Simulation summary

formula; symmetry; method; result
ZnV4GaC2; P-6m2, no. 187; PBEsol; "electronic density of states near the Fermi level (within about 0.2 eV) 0.495 states/eV per atom; G_Hill 125.6 GPa; Hill Young's modulus EH 306.4 GPa; elastic stiffness constant C11 361.6 GPa; elastic stiffness constant C12 85.64 GPa; elastic stiffness constant C13 110.3 GPa"
CdRh2Al; Fm-3m, no. 225; HSE06; "electronic density of states near the Fermi level (within about 0.2 eV) 0.261 states/eV per atom; mean Fermi velocity ⟨vF⟩ 8.567 10⁵ m/s; G_Hill 73.66 GPa; Hill Young's modulus EH 194.9 GPa; elastic stiffness constant C11 272.6 GPa; elastic stiffness constant C12 139.4 GPa"
Ir3Al5; P2/m; MS-PBEl; electronic density of states near the Fermi level (within about 0.2 eV) 0.345 states/eV per atom
YScGa; P4/nmm, no. 129; mBEEF; electronic density of states near the Fermi level (within about 0.2 eV) 1.066 states/eV per atom